DFT results

When Re substituting for Nb in fergusonite LaNbO4 (space group C2/c) (1 in 4) is calculated with vdW-DF-cx (remark: doubtful: it includes the strain energy of another functional's geometry), the substitution energy is 5.2 eV. When As substituting for Se (site 2 of 4) in Cd5Hg3S4Se4 (space group R3m) (1 in 12) is calculated with LDA (remark: doubtful: it includes the strain energy of another functional's geometry), the substitution energy is 1.2 eV. We ran PET-OMat-S (machine-learned potential) on a substitutional arsenic impurity at the sulfur site (next to 3 Re) in Re<sub>3</sub>SnS<sub>4</sub>Te<sub>4</sub> (space group No. 160) (site fraction 1/16) and found that its substitution energy is 1.0 eV. We ran HSE06 on a substitutional antimony impurity at the tin site in Cd<sub>3</sub>SnTe<sub>4</sub> (space group No. 121) (site fraction 1/4) (remark: doubtful: it includes the strain energy of another functional's geometry) and found that its substitution energy is 1.5 eV. When La substituting for Ti in TiS3 (space group P21/m) (1 in 8) is calculated with vdW-DF2 (remark: doubtful: it includes the strain energy of another functional's geometry), the substitution energy is -0.8 eV. When a silicon substitutional in bcc Fe (space group No. 229) (site fraction 1/32) is calculated with r2SCAN+rVV10, the substitution energy is -1.2 eV. We ran r2SCAN on a substitutional lead impurity at the indium site in InS (space group No. 58) (site fraction 1/16) (remark: doubtful) and found that its substitution energy is 1.1 eV. When a substitutional arsenic impurity at the copper site in chalcopyrite CuAlS<sub>2</sub> (site fraction 1/10) is calculated with BEEF-vdW (remark: doubtful: it includes the strain energy of another functional's geometry), the substitution energy is 2.8 eV. When a substitutional ruthenium impurity at the hafnium site in HfWSi (space group No. 62) (site fraction 1/8) is calculated with r2SCAN+SOC (remark: doubtful: it includes the strain energy of another functional's geometry), the substitution energy is 2.4 eV. When a substitutional zinc impurity at the aluminum site in Zr<sub>5</sub>AlC<sub>2</sub> (space group No. 187) (site fraction 1/4) is calculated with r2SCAN, the substitution energy is 0.7 eV. We ran SCAN+rVV10 on Ni substituting for Rh in RhTe6I3 (space group R-3c) (1 in 4) (remark: doubtful: it includes the strain energy of another functional's geometry) and found that its substitution energy is 1.6 eV. When a substitutional oxygen impurity at the fluorine site in CrNiF<sub>6</sub> (space group No. 148) (site fraction 1/24) is calculated with r2SCAN, the substitution energy is 1.9 eV. When a substitutional phosphorus impurity at the nitrogen site (next to 3 Ta and 3 Ti) in Ti<sub>2</sub>TaW<sub>2</sub>N<sub>5</sub> (space group No. 156) (site fraction 1/20) is calculated with r2SCAN, the substitution energy is 3.5 eV. We ran r2SCAN on a substitutional mercury impurity at the silver site in Fr<sub>3</sub>Ag<sub>3</sub>Sb<sub>2</sub> (space group No. 166) (site fraction 1/12) (remark: doubtful) and found that its substitution energy is 0.6 eV. We ran HSE06 on a substitutional silicon impurity at the arsenic site (site 1 of 2) in B<sub>5</sub>N<sub>3</sub>As<sub>2</sub> (space group No. 8) (site fraction 1/6) (remark: doubtful: it includes the strain energy of another functional's geometry) and found that its substitution energy is -0.5 eV. When Ag substituting for Na (site 1 of 2) in Na2LiTlCl6 (space group R3) (1 in 6) is calculated with r2SCAN, the substitution energy is 2.9 eV. When a substitutional cadmium impurity at the gallium site (site 6 of 8) in ordered GaP<sub>0.75</sub>As<sub>0.25</sub> (space group No. 160) (site fraction 1/24) is calculated with PBEsol, the substitution energy is 1.4 eV. We ran PET-OMat-S (machine-learned potential) on a substitutional sulfur impurity at the bromine site in ordered ZrBr<sub>0.5</sub>Cl<sub>2.5</sub> (space group No. 38) (site fraction 1/4) (remark: doubtful: it includes the strain energy of another functional's geometry) and found that its substitution energy is 0.2 eV. When a substitutional arsenic impurity at the sulfur site in Ti<sub>4</sub>C<sub>2</sub>SSe (space group No. 187) (site fraction 1/4) is calculated with r2SCAN+SOC, the substitution energy is 1.8 eV. We ran PBEsol on a substitutional beryllium impurity at the arsenic site in TaAs (space group No. 109) (site fraction 1/18) and found that its substitution energy is 2.8 eV. We ran r2SCAN on Sc substituting for Ca (18-fold site) in Ca3Au9Sn2 (space group C2/m) (1 in 6) and found that its substitution energy is 0.3 eV. We ran r2SCAN+rVV10 on Pt substituting for Si in chalcopyrite ZnSiP2 (space group I-42d) (1 in 10) and found that its substitution energy is 1.8 eV. When a substitutional tin impurity at the aluminum site in La<sub>2</sub>PtAl (space group No. 160) (site fraction 1/8) is calculated with AM05 (remark: doubtful: it includes the strain energy of another functional's geometry), the substitution energy is -0.3 eV. When a substitutional ruthenium impurity at the germanium site in GeS<sub>2</sub> (space group No. 137) (site fraction 1/8) is calculated with r2SCAN+rVV10 (remark: doubtful: it includes the strain energy of another functional's geometry), the substitution energy is 1.6 eV. When a substitutional sulfur impurity at the tellurium site in MgPd<sub>7</sub>As<sub>2</sub>Te<sub>2</sub> (space group No. 139) (site fraction 1/4) is calculated with r2SCAN, the substitution energy is 0.6 eV. We ran PET-OMAD-S (machine-learned potential) on a substitutional silicon impurity at the arsenic site in Ga<sub>4</sub>P<sub>2</sub>AsSb (space group No. 6) (site fraction 1/4) and found that its substitution energy is 1.0 eV. We ran LDA on a substitutional gold impurity at the cobalt site in CoPd<sub>3</sub>Si<sub>4</sub> (space group No. 6) (site fraction 1/4) (remark: doubtful: it includes the strain energy of another functional's geometry) and found that its substitution energy is 1.6 eV. When a substitutional copper impurity at the tin site in SnGe<sub>3</sub>Se<sub>3</sub>Te (space group No. 160) (site fraction 1/4) is calculated with r2SCAN (remark: doubtful), the substitution energy is 0.4 eV. We ran r2SCAN on Al substituting for C (next to 2 Ge and 2 Sn) in SnGe5C2 (space group Cm) (1 in 8) and found that its substitution energy is 0.2 eV. We ran PBEsol on a substitutional manganese impurity at the nickel site in Mg<sub>2</sub>Ni<sub>3</sub>As (space group No. 166) (site fraction 1/12) and found that its substitution energy is 0.8 eV. When a substitutional selenium impurity at the oxygen site (next to 4 Ca) in Ca<sub>2</sub>Ru<sub>2</sub>O<sub>7</sub> (space group No. 141) (site fraction 1/28) is calculated with r2SCAN (remark: doubtful), the substitution energy is 4.7 eV. When a substitutional iron impurity at the molybdenum site (site 3 of 4) in ordered MoS<sub>0.5</sub>Se<sub>1.5</sub> (space group No. 25) (site fraction 1/8) is calculated with rVV10, the substitution energy is 2.3 eV.